Simulation summary

When the gas-phase dissociative electron attachment e⁻ + Te(NEt2)(OH) → Te(OH)⁻ + NEt2 is calculated with CCSD(T)//ωB97X-D3(BJ) (remark: not checked against measurements), the 0 K thermochemical threshold energy is 0.23 eV. We ran CCSD(T)//ωB97X-D3(BJ) on the gas-phase dissociative electron attachment e⁻ + Hdmamp → dmamp⁻ + H (parent molecule: 1-dimethylamino-2-methyl-2-propanol, dmamp: 1-dimethylamino-2-methyl-2-propoxyl radical) (remark: not checked against measurements) and found that its 0 K thermochemical threshold energy is 2.49 eV. We ran CCSD(T)//ωB97X-D3(BJ) on the gas-phase dissociative electron attachment e⁻ + Si(CH2tBu)Cl3 → Si(CH2tBu)Cl2 + Cl⁻ (remark: not checked against measurements) and found that its 0 K thermochemical threshold energy is 1.22 eV. When the gas-phase ion-pair process e⁻ + Co(CF$_3$)(CO)$_4$ → Co(CO)$_4$⁺ + CF$_3$⁻ + e⁻ is calculated with B2GP-PLYP-D3(BJ)//ωB97X-D3(BJ) (remark: not checked against measurements; a ground state's spin is unsure), the 0 K thermochemical threshold energy is 8.99 eV.